crystal	symmetry	method	result
Li2HgP4O12	P21/c	r2SCAN meta-GGA	average electron effective mass 1.10 m0
K2MoO3(C2O4)·H2O	P21/c	r2SCAN+U+rVV10 shifted to the HSE06 gap	n (λ = 589 nm, E at 23° to c) 1.71; RI at 589 nm (along b) 1.77; index of refraction at 589 nm along a principal axis tilted 27° from a 1.83